DFT results

rev-vdW-DF2 gives a single Pd adatom on bare TiN(111), ending in Ti (remark: the same calculation in r2SCAN+rVV10 missed its lab check on barriers; the program warned about an electronic state) a hopping diffusion barrier in the easiest direction of 0.152 eV.
r2SCAN+rVV10 predicts that a lone Bi atom adsorbed on H-covered Si(100)-2×1 (two H per dimer, one on each Si atom) (remark: this method missed its lab check on barriers; it may desorb before it hops; the search for paths was incomplete; a lower route may have been missed) has a hopping diffusion barrier in the easiest direction of 1.843 eV.
PBEsol gives an isolated Au adatom on Rh(111) under 1.5% biaxial tensile strain (remark: not checked against measurements) a hopping diffusion barrier in the easiest direction of 0.144 eV.
PBEsol gives an isolated F adatom on Pt(100) (remark: the same calculation in r2SCAN+rVV10 missed its lab check on barriers) a hopping diffusion barrier in the easiest direction of 0.203 eV.
r2SCAN+rVV10 gives a single Mn adatom on monolayer MoTe2 (remark: this method missed its lab check on barriers) a hopping diffusion barrier in the easiest direction of 0.247 eV.
rev-vdW-DF2 gives a single Rh adatom on monolayer 1T-ZrS2 (remark: the same calculation in r2SCAN+rVV10 missed its lab check on barriers) a hopping diffusion barrier in the easiest direction of 0.949 eV.
r2SCAN+rVV10 predicts that one Sn adatom on H-terminated Ru(0001) with H in every fcc hollow (remark: this method missed its lab check on barriers) has a hopping diffusion barrier in the easiest direction of 0.670 eV.
r2SCAN+rVV10 gives a single Co adatom on Ta(110) with Ge in a quarter of its top layer (remark: not checked against measurements; the adatom is metastable, as it's lower once it enters or rearranges the surface; it may sink or react before it hops; probably depends on the cell's size; the clean slab's structure differs between functionals; the added element's arrangement is assumed) a hopping diffusion barrier in the easiest direction of 0.977 eV.